DFT results

With r²SCAN, we obtain for interstitial H in Co3NiAs8 (Cm) a net cell magnetic moment change ΔM for one added H atom of 0.00 Bohr magnetons.
With r²SCAN, we obtain for interstitial H in Fe2Ni3 (C2/m) a net cell magnetic moment change ΔM for one added H atom of -0.25 Bohr magnetons and a net magnetic moment reduction caused by one added H atom of 0.25 Bohr magnetons.